ωB97M-V/SMD//B3LYP-D4 predicts that the aqueous cleavage of the Si-N bond of SiF3-NHSiF3 (a cluster model of silicon nitride) by OH⁻ (3 further explicit waters, etchant at 1 mol/L, associative path) (remark: this method missed its lab check; the change with temperature is unreliable; ωB97M-V's Si-N barriers are far below those from measured etch rates) has an activation free energy at 80 °C (largest rise from the reactants or any earlier minimum) of 87.2 kJ/mol and a log10 of the pseudo-first-order Eyring rate constant per bond in s⁻¹ at 80 °C and 1 mol/L etchant of 0.0. ωB97M-V/SMD//B3LYP-D4 predicts that Si–H bond cleavage in SiH₂(OH)-H by OH⁻ in aqueous solution (microsolvated by 3 extra waters, 1 mol/L etchant, associative route) (remark: this method missed its lab check; the change with temperature is unreliable) has an activation free energy at 80 °C (largest rise from the reactants or any earlier minimum) of 57.5 kJ/mol and a log10 of the pseudo-first-order Eyring rate constant per bond in s⁻¹ at 80 °C and 1 mol/L etchant of 4.4. ωB97M-V/SMD//B3LYP-D4 gives the aqueous cleavage of the Si-O bond of SiF3-OGa(OH)2(H2O) (a cluster model of a silicate of Ga) by HF with H3O⁺ (3 further explicit waters, etchant at 1 mol/L, its parts already together, associative path) (remark: this method missed its lab check; the change with temperature is unreliable; the metal has fewer neighbors than in many solids, so may react far more easily than its film; the metal may hold too few waters; forms with a further bridge, which can be much lower, were left out) an activation free energy at 80 °C (largest rise from the reactants or any earlier minimum) of 39.6 kJ/mol and a lg(k/s⁻¹) per bond from Eyring theory at 80 °C and c(preassociated etchant) = 1 mol/L of 7.0. ωB97M-V/SMD//B3LYP-D4 predicts that Ti-O cleavage by aqueous acetic acid in a Ti(OH)₃-OTi(OH)₃ cluster representing TiO₂ (1 M etchant, 3 more waters treated explicitly, bond from the metal to the incoming group forms first) (remark: this method missed its lab check; the change with temperature is unreliable; rough, as its top isn't a saddle; B3LYP-D4 and ωB97M-V disagree, so the saddle may be misplaced; the metal has fewer neighbors than in many solids, so may react far more easily than its film; the metal may hold too few waters; ωB97M-V's barriers on metals are below measured ones; forms with a further bridge, which can be much lower, were left out) has a Gibbs free energy barrier at 80 °C (largest rise from the reactants or any preceding minimum, including off-path minima) of 49.3 kJ/mol and a log10 of the pseudo-first-order Eyring rate constant per bond in s⁻¹ at 80 °C and 1 mol/L etchant of 5.6. ωB97M-V/SMD//B3LYP-D4 gives the aqueous cleavage of the Si-O bond of Si(OSiH3)2(O⁻)-OSiH3 (a cluster model of SiO2 in an alkali) by HF with H3O⁺ (3 further explicit waters, etchant at 1 mol/L, its parts already together, associative path) (remark: this method missed its lab check; the change with temperature is unreliable) an activation free energy at 80 °C (largest rise from the reactants or any earlier minimum) of 39.0 kJ/mol and a lg(k/s⁻¹) per bond from Eyring theory at 80 °C and c(preassociated etchant) = 1 mol/L of 7.1. ωB97M-V/SMD//B3LYP-D4 gives the aqueous oxidation of the Si-Si bond of Si(OH)3-SiH2F (a cluster model of silicon) by peracetic acid (3 further explicit waters, etchant at 1 mol/L, multistep oxidation) (remark: this method missed its lab check; the change with temperature is unreliable; a lower path may exist) an activation free energy at 80 °C (largest rise from the reactants or any earlier minimum) of 70.7 kJ/mol and a log10 of the pseudo-first-order Eyring rate constant per bond in s⁻¹ at 80 °C and 1 mol/L etchant of 2.4. ωB97M-V/SMD//B3LYP-D4 predicts that the cleavage of the Si–O bond by HF in water for the Si(OH)₃-OSi(OH)₂F cluster model of SiO₂ (microsolvated by 3 extra waters, 1 mol/L etchant, associative route) (remark: this method missed its lab check; the change with temperature is unreliable) has an activation free energy at 80 °C (largest rise from the reactants or any earlier minimum) of 58.6 kJ/mol and a log10 of the pseudo-first-order Eyring rate constant per bond in s⁻¹ at 80 °C and 1 mol/L etchant of 4.2. ωB97M-V/SMD//B3LYP-D4 predicts that the aqueous cleavage of the Si-N bond of SiF2-NH in the ring SiF2NH(SiH2NH) (a cluster model of silicon nitride) by H3PO4 (3 further explicit waters, etchant at 1 mol/L, associative path) (remark: this method missed its lab check; the change with temperature is unreliable; ωB97M-V's Si-N barriers are far below those from measured etch rates) has an activation free energy at 80 °C (largest rise from the reactants or any earlier minimum) of 44.9 kJ/mol, a log10 of the pseudo-first-order Eyring rate constant per bond in s⁻¹ at 80 °C and 1 mol/L etchant of 6.2, an activation free energy at 160 °C (largest rise from the reactants or any earlier minimum) of 62.0 kJ/mol and a log10 of the pseudo-first-order Eyring rate constant per bond in s⁻¹ at 160 °C and 1 mol/L etchant of 5.5.